{"formula": "gaseous SnCl", "case": "name: tin monochloride", "xc": "ωB97M-V//ωB97X-D3(BJ)", "energy change on structural relaxation of the cation after vertical ionization [eV]": -0.08, "energy of the relaxed anion relative to the anion at the neutral geometry [eV]": -0.13}